DFT results

With HSEsol, we obtain for the (101) surface of GdFe2B2 in I4/mmm (13.4 Å film) a density of states within about 0.2 eV of the Fermi level of 0.303 states/eV per atom, a spin polarisation near the Fermi level of 15.23 % and a largest spin moment on one atom of 7.046 μB.